First-principles data

an unsupported 8-cation-layer (011) slab cleaved from ferroelectric o-ZrO$_2$ (Pca21) (polar axis c, with 2 H2O taken up on each face per 38 Å² cell) was studied in r2SCAN+rVV10 (remark: this method missed its lab check; includes the effect of the field from its faces' net charge; the bare film is only metastable; it may have no barrier to the lower form; only metastable), where its binding energy per adsorbed H$_2$O relative to the pristine film (negative for favorable binding) equals -1.706 eV.